Computed values

Calculations on CrGa2S4 (P-1, #2) with r2SCAN+rVV10 yield a calculated band gap of 0.15 eV.
With r2SCAN, we obtain for Ag2Cr2S6Sb (C2/m, #12) (at 600 K) a lattice thermal conductivity of 2.4 W/(m·K), a κ_lat without phonon-isotope scattering of 2.4 W/(m·K), a lattice thermal conductivity κL for 100 nm grains of 2.0 W/(m·K), a thermal diffusivity α (lattice only) of 1.3 mm²/s, an isochoric heat capacity Cv of 1.78 MJ/(m³ K) and a heat-capacity-weighted phonon–phonon linewidth in per cent of frequency of 7.0.
Calculations on demicheleite-(Br) (BiBrS) with r2SCAN and r2SCAN+rVV10 yield a highest longitudinal-optic (LO) polar mode frequency of 304 cm⁻¹.
Calculations on skutterudite As3Co (at 300 K) with r2SCAN yield a wavenumber below which modes carry 50% of the heat in a polycrystal with 100 nm grains of 95 cm⁻¹ and a wavenumber below which modes carry 90% of the heat in a polycrystal with 100 nm grains of 223 cm⁻¹.
Calculations on Ba2InIrO6 (C2/m, #12) with r2SCAN yield a calculated band gap of 0.12 eV.
With r2SCAN with spin–orbit coupling, we obtain for AgSeSrTe2Y (Cmcm, #63) (remark: The undoped crystal's own electrons and holes change the coefficient by 10 μV/K or more up to 10¹⁸ per cm³ at 900 K, and the second set's often at heavier doping and lower temperature too. Those values hang on the gap, and on giving electrons and holes the same relaxation time. r2SCAN usually makes a gap too narrow. HSE06 gives these bands a gap of 1.37 eV) a Sa (undoped, 600 K) of -65 uV/K, a Sa (undoped, 900 K) of -112 uV/K, a b-axis Seebeck coefficient αb (undoped, T = 600 K) of 207 uV/K, a b-axis Seebeck coefficient αb (undoped, T = 900 K) of 184 uV/K, a Seebeck coefficient Sc of the undoped material at 600 K of -37 uV/K and a Seebeck coefficient Sc of the undoped material at 900 K of -39 uV/K.
With r2SCAN with spin–orbit coupling, we obtain for holes in OsSbSe (P21/c) (remark: The undoped crystal's own electrons and holes change the coefficient by 10 μV/K or more up to 10¹⁸ per cm³ at 900 K, and the second set's often at heavier doping and lower temperature too. Those values hang on the gap, and on giving electrons and holes the same relaxation time. r2SCAN usually makes a gap too narrow. HSE06 gives these bands a gap of 1.63 eV) a Seebeck coefficient S at T = 600 K and doping concentration 1e+18 cm⁻³ of 734 uV/K, a Seebeck coefficient S at T = 600 K and doping concentration 1e+19 cm⁻³ of 536 uV/K, a Seebeck coefficient S at T = 600 K and doping concentration 1e+20 cm⁻³ of 340 uV/K and a Seebeck coefficient S at T = 600 K and doping concentration 1e+21 cm⁻³ of 153 uV/K.
Calculations on Zn2Ti3O8 (C2/m) with r2SCAN yield a frequency of the most intense IR-active phonon of 204 cm⁻¹, a highest infrared intensity among the vibrational modes of 4791 km/mol, an infrared intensity sum of 17163 km/mol and a highest longitudinal-optic (LO) polar mode frequency of 751 cm⁻¹.